First-principles data

amorphous oxide of In and Zn in the atomic ratio 2:1, O atom (bonded to 2 In and 1 Zn at 1.86 to 2.10 Å), no defects, quench #6 | r2SCAN meta-GGA (remark: such values missed their lab check; a learned potential made the glass) | C_Q(¹⁷O): 4.55 MHz | electric-field-gradient (EFG) asymmetry η: 0.65